Simulation summary

Task: estimate the r²SCAN result for tetragonal NbIr5Al4 (P4/mmm).
Answer: modulus of rigidity (G) 146 GPa, Young's modulus E 369 GPa, Poisson's ratio 0.26, mass density 13.9 g cm⁻³, bulk modulus −V(∂P/∂V) 259 GPa and A^U 0.05

Q: What does r²SCAN give for Pt7Zn12 (Pbam)?
A: The formation energy from the elements is -0.54 eV per atom.

Task: estimate the r²SCAN+rVV10 result for tetragonal zinc indium selenide (ZnIn2Se4) (I-4).
Answer: elastic stiffness constant C11 53.5 GPa, elastic stiffness constant C12 32.8 GPa, elastic stiffness constant C13 29.7 GPa, elastic stiffness constant C33 54.8 GPa, elastic stiffness constant C44 27.9 GPa and elastic stiffness constant C66 31.9 GPa

Q: What does r²SCAN give for TiMnCo2Ir2Al2 (P-4m2)?
A: The formation energy from the elements is -0.77 eV per atom.

Q: What does r²SCAN give for tetragonal Pt4Si (I4/m)?
A: The intraband plasma frequency is 5.89 eV, the Fermi velocity v_F (rms) is 6.50 ×10⁵ m/s, the ρ_0λ product is 9.76 ×10⁻¹⁶ Ω m², the minimum plasma energy ħω_p is 5.14 eV, the max. plasma freq. is 7.16 eV and the ρ_0λ along the best axis is 6.67 ×10⁻¹⁶ Ω m².

Task: estimate the r²SCAN result for monoclinic La3CoGa (C2/m).
Answer: ε′(633 nm) -0.88 and imaginary relative permittivity (2nk) at 633 nm 23

Task: estimate the r²SCAN result for tetragonal Ru2FeGa (P4/mmm).
Answer: Ga 4p orbital occupancy per atom 2.2 and occupied Ga 4p band center relative to the Fermi level -3.81 eV

Task: estimate the r²SCAN+U+rVV10 result for cubic Rb2InCrBr6 (Fm-3m).
Answer: ΔE to next VB (same spin) 1.05 eV

Task: estimate the r²SCAN+U result for perovskite SmTiO3.
Answer: Ti site magnetic moment without 4f moments 0.68 Bohr magnetons

Q: What does r²SCAN give for TiNbIn (C2/m)?
A: The Ti 3d orbital occupancy per atom is 2.8, the occupied Ti 3d band center relative to the Fermi level is -1.17 eV, the Nb 4d orbital occupancy per atom is 4.4, the occupied Nb 4d band center relative to the Fermi level is -1.48 eV, the In 5s orbital occupancy per atom is 1.1 and the occupied In 5s band center relative to the Fermi level is -5.84 eV.

Task: estimate the r²SCAN result for Ca2RhN2 (I4/mmm).
Answer: ρλ along the worst axis 38.0 ×10⁻¹⁶ Ω m²

Task: estimate the r²SCAN + spin-orbit coupling result for triclinic C10H10F6O (P-1).
Answer: magnitude of the valence-band spin splitting 0.00 meV, spin-splitting coefficient α_VB 0.00 eV Å, spin splitting of the conduction band 0.00 meV and CB spin-splitting coefficient α 0.00 eV Å

Task: estimate the HSE result for Sr4Nb3O10(PO4) (P1).
Answer: calculated smallest direct band-gap energy E_g,dir 4.23 eV and calculated band-gap energy (incl. SOC) 3.55 eV

Task: estimate the r²SCAN result for tetragonal Zr4N5 (I4/m).
Answer: d_NN(Zr–N) 2.18 Å

Task: estimate the r²SCAN+rVV10 result for orthorhombic LaY2Sb (Cmcm).
Answer: volume per atom 31.6 Å³/atom

Task: estimate the r²SCAN result for rhombohedral aluminium selenate (Al2(SeO4)3) (R-3).
Answer: bulk modulus K 61 GPa